Crystal & Symmetry & Functional & Remark & Result \\
\hline
SrNi3 & R-3m & DFT (r2SCAN) & - & bulk modulus 84 GPa \\
Pt4AlGe3 & Pm & DFT-PBEsol & - & density of electronic states g(E) within roughly 0.4 eV on either side of the Fermi level 0.238 states/eV per atom; polycrystalline shear modulus in the Voigt-Reuss-Hill approximation 67.13 GPa; VRH Young's modulus 178.1 GPa; highest Gamma-point phonon wavenumber of the calculated cell 354.1 cm-1; Poisson's ratio (Voigt–Reuss–Hill average) 0.326; polycrystalline P-wave velocity 4.415 km s⁻¹ \\
ordered LiSe0.75S0.25 & P3m1 & hybrid DFT (HSE06) & without LO-TO splitting & top zone-centre optical mode 376 cm-1 \\
WMo & C2/m & DFT (r2SCAN) & - & V/N 15.8 Å³/atom \\